DFT results

According to vdW-DF3-opt2, tetragonal BaAu₂Sn₂ (space group P4/nmm) (remark: doubtful) has an electronic density of states near the Fermi level (within about 0.2 eV) of 0.485 states/eV per atom.
According to PBEsol, the (100) surface plane of monoclinic Hf₆CN₅ (space group C2/m) (d_slab = 6.8 Å) has a nearest-neighbor distance averaged over all atoms of 2.195 Å, a vertical distance between the film's topmost and bottommost nuclei of 4.673 Å and a shortest interatomic distance d_min of 2.119 Å.
According to MS2, orthorhombic TlSbO₄ (space group Cmmm) (remark: doubtful: it includes the strain energy of another functional's geometry) has a formation enthalpy of -1.2 eV atom⁻¹.
According to LDA, monoclinic YAgSSe (space group P2₁) (remark: doubtful: it includes the strain energy of another functional's geometry) has a formation enthalpy of -1.3 eV atom⁻¹.
According to r2SCAN, the (001) surface plane of orthorhombic LaFeAl₄ (space group Pmma) (d_slab = 6.9 Å) has a nearest-neighbor distance averaged over all atoms of 2.598 Å, a vertical distance between the film's topmost and bottommost nuclei of 5.339 Å and a shortest interatomic distance d_min of 2.354 Å.
According to r2SCAN, Mn2FeGe (space group F-43m) (remark: doubtful) has a mean atomic volume of 13 Å³/atom.
At the HSEsol level, the (100) surface plane of tetragonal Al₂TeSe₄ (space group I4/m) (d_slab = 11.2 Å) (remark: doubtful: it includes the strain energy of another functional's geometry) shows an E_surf of 0.2 J/m^2.
At the r2SCAN+rVV10+SOC level, Pb replacing Ta in rhombohedral TaMo₆ (space group R-3) (1/5 substitution) shows an electronic density of states near the Fermi level (within about 0.4 eV) of 0.554 states/eV per atom.
At the r2SCAN level, Cl substituting for Te in Li8N2Te (space group I41md) (1 in 4) shows a total magnetic moment per cell of 1 μB and a largest on-site spin moment of 0.051 μB.
According to HISS, the (110) surface plane of rock-salt strontium sulfide (space group Fm-3m) (d_slab = 8.4 Å) has a calculated smallest valence-to-conduction band gap at the same k-point of 3.487 eV. In experiments on bulk SrS (NaCl type, Fm-3m), the smallest direct gap is 4.83 eV (single crystal, 2 K, direct gap at X point).
According to r2SCAN, a neutral vacant Ag site (site 5 of 6) in triclinic BaAg₁₀Zn₂ (space group P-1) (26 atoms per supercell) has an electronic density of states near the Fermi level (within about 0.4 eV) of 0.319 states/eV per atom.
At the PBEsol level, the (100) surface of In3GaAlSb5 (space group Imm2) (9.0 Å film) shows an E_vac − E_VBM of 4.6 eV.
At the PET-MAD-S 1.6+D3(BJ) (machine-learned potential) level, a free-standing 2D crystal of hexagonal aluminum monoselenide (AlSe) (space group P6₃mc) (1 monolayer) shows a cleaving energy of 0.3 J/m^2.
According to PET-OMat-S (machine-learned potential), neutral antisite Ti on the Hf sublattice (next to 2 C and 4 N) in tetragonal ordered Hf₁.₅Ti₀.₅CN (space group P4/mmm) (32-atom host supercell, chemical potentials taken from the elemental phases) has a formation energy E_f of 0.4 eV.
At the MS-B86bl level, Te replacing S (next to 2 Cd and 2 Zn) in tetragonal ordered Cd₀.₅Zn₀.₅S (space group I-4m2) (1/16 substitution) (remark: doubtful: it includes the strain energy of another functional's geometry) shows a substitution energy E_sub of 0.7 eV.
According to PBEsol, Ti8C3N2 (space group C2/m) has a calculated band gap of 0.0 eV.
At the r2SCAN level, tetragonal ordered In₀.₄Ga₀.₄Al₀.₂Sb (space group I-4m2) shows a formation enthalpy of -0.2 eV atom⁻¹.
At the MACE-MPA-0 (machine-learned potential) level, Fe5Ni3B4 (space group Amm2) shows a mean atomic volume of 9 Å³/atom.
According to MS-B86bl, trigonal Y₃ZnGa₂ (space group P-3m1) (remark: doubtful: it includes the strain energy of another functional's geometry) has a formation enthalpy of -0.6 eV atom⁻¹.
At the MS0 level, the (010) surface plane of monoclinic Ca₂PtAu (space group P2₁/m) (d_slab = 8.8 Å) shows a workfunction of 3.0 eV.
At the PBEsol level, a neutral C interstitial in CaMgCu (space group P4/nmm) (48-atom cell, from the pure elements) shows a formation energy E_f of 1.4 eV.
At the r2SCAN level, tetragonal Hf₂TaAu (space group P4/mmm) shows an electronic density of states near the Fermi level (within about 0.2 eV) of 0.787 states/eV per atom and a mean Fermi velocity ⟨v_F⟩ of 4.230 10⁵ m/s.
According to r2SCAN, the (11-20) surface plane of rhombohedral K₄ZnSb₂ (space group R-3m) (d_slab = 14.8 Å) has an E_vac − E_VBM of 3.1 eV.
At the PBEsol level, Sn replacing Cr in tetragonal NbCrN (space group P4/nmm) (1/8 substitution) shows a substitution energy E_sub of 2.4 eV.
According to HSE06, neutral antisite P on the As sublattice in monoclinic Al₆NP₄As (space group Pm) (48 atoms per supercell) has a calculated max. energy gap near E_F of 0.988 eV and a calculated HOMO-LUMO energy gap ΔE_HL of 0.988 eV.
According to HSE06+D3(BJ), a neutral vacant Ti site (next to 6 Se) in trigonal ordered Hf₀.₆Ti₀.₄S₀.₄Se₁.₆ (space group P3m1) (45-atom host supercell, chemical potentials taken from the elemental phases) (remark: doubtful: it includes the strain energy of another functional's geometry) has a formation energy E_f of 5.3 eV.
According to vdW-DF, the (110) surface plane of tetragonal ordered Sr₀.₈Ca₀.₂O (space group I4/m) (d_slab = 11.3 Å) (remark: doubtful: it includes the strain energy of another functional's geometry) has an E_surf of 1.1 J/m^2.
According to PBEsol, orthorhombic aluminum (Al) (space group Immm) has an a-axis lattice constant of 2.826 Å, a b-axis length of 2.842 Å and a unit-cell parameter c of 4.026 Å.
At the LDA level, the (010) surface of MnFe2Ga (space group Immm) (8.0 Å film) shows a magnetic moment per atom of 1.5 Bohr magnetons per atom.
According to HISS, InAlAsSb (space group Pmmn) has a calculated band gap of 0.0 eV.
At the r2SCAN level, K4Si2AsP3 (space group Cm) shows an electron band mass of 0.76 m0.
At the HSEsol level, Ti replacing Sn in a sheet of HfZrSnS₆ (1/4 substitution) shows an E_vac − E_VBM of 7.1 eV.